First-principles data

compound, symmetry, system, functional, largest persistent on-site moment along one axis in the paramagnetic DMFT solution [μ_B]
Ba7Ir2O12, "R32, no. 155", "double counting: following, kelvin: 600", "r²SCAN+DMFT at 600 K, paramagnetic", 1.42